Formula; Case; Method; Result
third transition state in the aqueous cleavage of the Sn-O bond of Sn(CH3)2(OH)-OSn(OH)2CH3 (a cluster model of a tin-oxo resist) by HF2⁻; "3 further explicit waters, etchant at 1 mol/L, a path on which the metal first binds the new group; at this point: 2 H transfers"; B3LYP-D4/C-PCM; "Sn–O_LG distance (LG: leaving group) 2.081 Å; imaginary-mode frequency ν_i (magnitude) 268 cm-1"
1st TS of Sn-O scission in SnO₂ wet etching (etchant HF, water solvent, cluster model SnF₃-OSn(OH)₃); "3 further explicit waters, etchant at 1 mol/L, a path on which the metal first binds the new group; at this point: Sn-F forms and H transfer"; B3LYP-D4/C-PCM; "Sn–O_LG distance (LG: leaving group) 2.084 Å; imaginary-mode frequency ν_i (magnitude) 52 cm-1; length of the partially formed Sn-F bond 3.480 Å; angle of the bond being formed to the leaving-group bond 88 °"
the second transition state in the aqueous cleavage of the Sn-O bond of Sn(OH)3-OGa(OH)2(H2O) (a cluster model of an oxide of In, Ga, Zn or Sn, such as IGZO or ITO) by H2O2 (keeping its O-O bond); "3 further explicit waters, etchant at 1 mol/L, a path on which the metal first binds the new group; at this point: H transfer"; B3LYP-D4/C-PCM; "Sn–O_LG distance (LG: leaving group) 2.174 Å; imaginary-mode frequency ν_i (magnitude) 531 cm-1"
second transition state in the aqueous cleavage of the Sn-O bond of Sn(CH3)(OH)2-OSn(OH)2CH3 (a cluster model of a tin-oxo resist) by HF with H3O⁺; "3 further explicit waters, etchant at 1 mol/L, its parts already together, a path on which the metal first binds the new group; at this point: Sn-O breaks and H transfer"; B3LYP-D4/C-PCM; "Sn–O_LG distance (LG: leaving group) 2.886 Å; imaginary-mode frequency ν_i (magnitude) 105 cm-1"